DFT results

When Ni3C (space group R-3c) (+1% uniaxial strain along [11-20]) is calculated with MACE-MPA-0 (machine-learned potential), the lowest optical phonon at the zone centre (negative if imaginary) is 116.8 cm⁻¹. When Nb2TiAlC2 (space group No. 186) is calculated with PBEsol, the energy of formation is -0.7 eV/atom.